DFT results

Compound; Symmetry; System; Method; Remark; Result
Ag2MgSnS4; P-42m; Nd on Ag's site, in the growth that favours it most; r²SCAN with HSE06 band edges; further charges may be stable; "formation energy at the VBM for charge state +2 0.39 eV; formation energy at the VBM for charge state 0 2.09 eV"
Sr4PtO6; R-3c; (10-11) surface, ending in Sr over O, from the bulk band edges; r²SCAN; -; CBM depth below vacuum 1.25 eV